DFT results

Crystal  Space group  System  Theory  Remark  Result
CuPbSr  P63/mmc  -  rev-vdW-DF2  -  electronic DOS in a window of about ±0.2 eV centered on the Fermi energy 0.846 states/eV per atom
ordered Ta0.5Nb0.5C  C2/m  -  revTPSS  -  electronic DOS in a window of about ±0.2 eV centered on the Fermi energy 0.434 states/eV per atom
CaCoGe  P4/nmm  -  mBEEF  doubtful: it relaxed to a cell whose proportions differ from the given one's by over 8%  electronic DOS in a window of about ±0.2 eV centered on the Fermi energy 0.520 states/eV per atom
Au5Ta3  P4/mmm  -  WC  -  electronic DOS in a window of about ±0.2 eV centered on the Fermi energy 0.751 states/eV per atom
Cr3Ti5  P4/mmm  -  DFT-r2SCAN  -  electronic DOS in a window of about ±0.2 eV centered on the Fermi energy 1.538 states/eV per atom
3R-Se2Ta  -  under 2 GPa  MS-B86bl  -  electronic DOS in a window of about ±0.2 eV centered on the Fermi energy 0.761 states/eV per atom; avg. Fermi velocity vF 2.866 10⁵ m/s
GaLuZn2  Cmcm  -  DFT-PBEsol  -  electronic DOS in a window of about ±0.2 eV centered on the Fermi energy 0.278 states/eV per atom
Al3Ti4  P6/mmm  +1% [11-20] uniaxial strain  OFR2  -  electronic DOS in a window of about ±0.2 eV centered on the Fermi energy 0.567 states/eV per atom